Computed values

r2SCAN+rVV10 run on Br-passivated Si(001)-(2×1), neutral P atom on Si's site, slab model with a 2.36 nm² lateral cell finished: mean P–host bond length ⟨d⟩ at a site in the outermost atomic layer = 2.31 angstrom, avg. P-host bond length (P in atomic layer 2) = 2.34 angstrom, mean length of the P atom's bonds to the host (in the third atomic layer (between the dimer rows)) = 2.38 Å, mean length of the P atom's bonds to the host (in the third atomic layer (under a dimer row)) = 2.33 Å, mean length of the P atom's bonds to the host (in the fourth atomic layer (between the dimer rows)) = 2.37 Å, mean length of the P atom's bonds to the host (in the fourth atomic layer (under a dimer row)) = 2.33 Å